Simulation summary

Co$_{2}$Rh$_{3}$Pt$_{3}$ (space group Pmmm, orthorhombic); r2SCAN + spin-orbit coupling; MAE/V: 1.42 MJ/m³; magnetic anisotropy energy (MAE): 0.49 meV per magnetic atom; μ₀H_a: 5.1 T; magnetic hardness parameter: 1.91; theoretical maximum energy product: 97 kJ/m³
NiRh$_{4}$ZnGa$_{2}$ (space group P4/mmm, tetragonal); r2SCAN + spin-orbit coupling; MAE/V: -0.12 MJ/m³; magnetic anisotropy energy (MAE): -0.080 meV per magnetic atom
ZrFe$_{6}$Ge$_{4}$ (space group R-3m, rhombohedral); r2SCAN + spin-orbit coupling; MAE/V: -0.35 MJ/m³; magnetic anisotropy energy (MAE): -0.054 meV per magnetic atom
Mn$_{4}$Co$_{5}$Zn (space group P4/mmm, tetragonal); r2SCAN + spin-orbit coupling; MAE/V: -1.21 MJ/m³; magnetic anisotropy energy (MAE): -0.097 meV per magnetic atom
V$_{3}$Mn$_{4}$Fe (space group P4/mmm, tetragonal); r2SCAN + spin-orbit coupling; MAE/V: -0.27 MJ/m³; magnetic anisotropy energy (MAE): -0.022 meV per magnetic atom
V$_{2}$Co$_{3}$Rh$_{3}$ (space group Pmmm, orthorhombic); r2SCAN + spin-orbit coupling; MAE/V: 0.075 MJ/m³; magnetic anisotropy energy (MAE): 0.0094 meV per magnetic atom
C$_{16}$H$_{20}$Br$_{6}$N$_{6}$O$_{2}$Re (space group P-1, triclinic); r2SCAN + spin-orbit coupling; MAE/V: 0.30 MJ/m³; magnetic anisotropy energy (MAE): 1.2 meV per magnetic atom
MgFeZn (space group Imma, orthorhombic); r2SCAN + spin-orbit coupling; MAE/V: 0.37 MJ/m³; magnetic anisotropy energy (MAE): 0.11 meV per magnetic atom
FeNi$_{3}$Pd$_{4}$ (space group C2/m, monoclinic); r2SCAN + spin-orbit coupling; MAE/V: 0.22 MJ/m³; magnetic anisotropy energy (MAE): 0.036 meV per magnetic atom; μ₀H_a: 0.69 T; magnetic hardness parameter: 0.65; theoretical maximum energy product: 129 kJ/m³
Co$_{2}$Ni$_{5}$ (space group C2/c, monoclinic); r2SCAN + spin-orbit coupling; MAE/V: 0.22 MJ/m³; magnetic anisotropy energy (MAE): 0.014 meV per magnetic atom; μ₀H_a: 0.47 T; magnetic hardness parameter: 0.45; theoretical maximum energy product: 260 kJ/m³
Cr$_{3}$CoIr$_{4}$ (space group I4/mmm, tetragonal); r2SCAN + spin-orbit coupling; MAE/V: -17.1 MJ/m³; magnetic anisotropy energy (MAE): -2.8 meV per magnetic atom
Co4NiPt (space group Pmmm); r2SCAN + spin-orbit coupling; MAE/V: 3.60 MJ/m³; magnetic anisotropy energy (MAE): 0.31 meV per magnetic atom; μ₀H_a: 6.2 T; magnetic hardness parameter: 1.45; theoretical maximum energy product: 431 kJ/m³
VCrIrPt (space group Pmmm, orthorhombic); r2SCAN + spin-orbit coupling; MAE/V: 0.57 MJ/m³; magnetic anisotropy energy (MAE): 0.099 meV per magnetic atom; μ₀H_a: 4.6 T; magnetic hardness parameter: 2.70; theoretical maximum energy product: 20 kJ/m³
MnRh$_{4}$ (space group I4/m, tetragonal); r2SCAN + spin-orbit coupling; MAE/V: -0.26 MJ/m³; magnetic anisotropy energy (MAE): -0.11 meV per magnetic atom
CuNiSe$_{4}$ (space group P2$_{1}$/c, monoclinic); r2SCAN + spin-orbit coupling; MAE/V: 0.029 MJ/m³; magnetic anisotropy energy (MAE): 0.020 meV per magnetic atom
MnNi$_{3}$Cu$_{4}$ (space group C2/m, monoclinic); r2SCAN + spin-orbit coupling; MAE/V: 0.058 MJ/m³; magnetic anisotropy energy (MAE): 0.033 meV per magnetic atom
Zr$_{4}$FeAl (space group P4/mcc, tetragonal); r2SCAN + spin-orbit coupling; MAE/V: -0.59 MJ/m³
TaCoRu$_{2}$ (space group P4/mmm, tetragonal); r2SCAN + spin-orbit coupling; MAE/V: -1.32 MJ/m³; magnetic anisotropy energy (MAE): -0.46 meV per magnetic atom
Co$_{5}$Ni$_{3}$ (space group Cmmm, orthorhombic); r2SCAN + spin-orbit coupling; MAE/V: 0.32 MJ/m³; magnetic anisotropy energy (MAE): 0.021 meV per magnetic atom; μ₀H_a: 0.52 T; magnetic hardness parameter: 0.41; theoretical maximum energy product: 429 kJ/m³
K$_{2}$CeMnO$_{4}$ (space group P2/m, monoclinic); r2SCAN + spin-orbit coupling; MAE/V: 0.038 MJ/m³; magnetic anisotropy energy (MAE): 0.029 meV per magnetic atom
MgZr$_{3}$Co$_{2}$ (space group P4/mmm, tetragonal); r2SCAN + spin-orbit coupling; MAE/V: 0.25 MJ/m³; magnetic anisotropy energy (MAE): 0.088 meV per magnetic atom
MoOF (space group P3m1, trigonal); r2SCAN + spin-orbit coupling; MAE/V: 7.35 MJ/m³; magnetic anisotropy energy (MAE): 1.7 meV per magnetic atom
FePd$_{2}$Pt (space group P4/mmm, tetragonal); r2SCAN + spin-orbit coupling; MAE/V: 1.73 MJ/m³; magnetic anisotropy energy (MAE): 0.62 meV per magnetic atom; μ₀H_a: 4.7 T; magnetic hardness parameter: 1.59; theoretical maximum energy product: 171 kJ/m³
Cu$_{3}$CoS$_{4}$ (space group I-42m, tetragonal); r2SCAN + spin-orbit coupling; MAE/V: -0.15 MJ/m³; magnetic anisotropy energy (MAE): -0.13 meV per magnetic atom
CaFe2Ga3 (space group Cmcm); r2SCAN + spin-orbit coupling; MAE/V: 0.015 MJ/m³; magnetic anisotropy energy (MAE): 0.0048 meV per magnetic atom
Mo2CrSi (space group Ama2); r2SCAN + spin-orbit coupling; MAE/V: 0.012 MJ/m³; magnetic anisotropy energy (MAE): 0.0040 meV per magnetic atom
Nb$_{3}$Mo$_{2}$Fe (space group Cmmm, orthorhombic); r2SCAN + spin-orbit coupling; MAE/V: 0.14 MJ/m³; magnetic anisotropy energy (MAE): 0.087 meV per magnetic atom
FeCo$_{3}$Al$_{4}$ (space group P4/mmm, tetragonal); r2SCAN + spin-orbit coupling; MAE/V: -0.078 MJ/m³; magnetic anisotropy energy (MAE): -0.011 meV per magnetic atom
Ni14SiP (space group P4/mmm); r2SCAN + spin-orbit coupling; MAE/V: -0.42 MJ/m³; magnetic anisotropy energy (MAE): -0.037 meV per magnetic atom
CoPt$_{9}$In$_{2}$ (space group P4/mmm, tetragonal); r2SCAN + spin-orbit coupling; MAE/V: 0.26 MJ/m³; magnetic anisotropy energy (MAE): 0.31 meV per magnetic atom
Mn$_{3}$Ni (space group Pmmn, orthorhombic); r2SCAN + spin-orbit coupling; MAE/V: 0.19 MJ/m³; magnetic anisotropy energy (MAE): 0.021 meV per magnetic atom
TlV(SO4)2 (space group R-3); r2SCAN + spin-orbit coupling; MAE/V: -0.11 MJ/m³; magnetic anisotropy energy (MAE): -0.11 meV per magnetic atom